Calculated properties

Q: What does PBEsol give for Ba$_{3}$SrMg$_{2}$As$_{4}$ (space group Cm, No. 8)?
A: The electron effective mass is 0.35 electron masses.

Task: estimate the PET-OMat-S (machine-learned potential) result for Cd$_{3}$Sn (space group Pm$\bar{3}$m, No. 221).
Answer: elastic constant C11 52.99 GPa, elastic constant C12 52.94 GPa, elastic constant C13 48.08 GPa, elastic constant C33 54.21 GPa and elastic constant C44 10.75 GPa

Task: estimate the LDA result for Nb$_{2}$Mo$_{3}$ (space group I4/mmm, No. 139).
Answer: density of states within about 0.2 eV of the Fermi level 0.549 states/eV per atom

Task: estimate the r²SCAN result for InSnSb (space group P6$_{3}$mc, No. 186) (-1.2% uniaxial strain along [0001]).
Answer: mean transverse strain 0.361 %

Task: estimate the PBEsol result for Rb2CdZnF6 (space group Fm-3m) (remark: without LO-TO splitting).
Answer: highest zone-center phonon 497 cm⁻¹

Task: estimate the HSE06 result for Ca3BAsO3 (space group P63/mmc).
Answer: theoretical smallest direct gap 3.051 eV

Q: What does r²SCAN give for Ga$_{2}$ScAsS$_{3}$ (space group Cm, No. 8)?
A: The lattice constant a is 13.68 Å, the lattice constant b is 3.880 Å, the lattice constant c is 6.572 Å, the density is 3.423 g/cm³, the mean distance to the nearest neighbour is 2.308 Å and the β of the conventional cell is 98.68 °.

Task: estimate the PBEsol result for Ba$_{4}$SnSiO$_{8}$ (space group Pm, No. 6).
Answer: formation energy -2.61 eV per atom

Task: estimate the r2SCAN+D3(BJ) result for Sn2GeS2Se4 (space group P3m1).
Answer: formation energy -0.37 eV per atom

Q: What does PET-OMat-S (machine-learned potential) give for tantala (space group Pmmn, No. 59) (-3% biaxial strain in the (001) plane)?
A: The energy relative to the unstrained cell is 37.31 meV/atom and the mean in-plane stress, positive in tension is -13.72 GPa.

Q: What does GFN1-xTB (tight binding) give for HfSi$_{3}$C$_{4}$ (space group R3m, No. 160)?
A: The volume is 12.5 Å³ per atom.

Q: What does r²SCAN give for Zn$_{2}$InNO$_{2}$ (space group Cmc2$_{1}$, No. 36)?
A: The density is 6.188 g/cm³, the mean distance to the nearest neighbour is 2.000 Å, the lattice constant a is 10.12 Å, the lattice constant b is 5.765 Å, the lattice constant c is 5.367 Å and the mean distance from the In site to its 4 nearest neighbours is 2.122 Å.

Q: What does r2SCAN+D3(BJ) give for Ba2CaTa2O8 (space group R-3m)?
A: The electron effective mass is 0.46 electron masses.

Task: estimate the r2SCAN+SOC result for K2SnHfSe4 (space group P2/m) (+2.25% shear strain between [100] and [010]).
Answer: energy relative to the unstrained cell 1.408 meV/atom and shear stress 0.711 GPa

Q: What does SevenNet-0 (machine-learned potential) give for Ga$_{5}$AlP$_{2}$As$_{4}$ (space group R3, No. 146)?
A: The lowest optical phonon at the zone centre (negative if imaginary) is 74.50 cm⁻¹.

Task: estimate the HSE06 result for LaCuSeTe (space group R-3m).
Answer: theoretical band gap 1.50 eV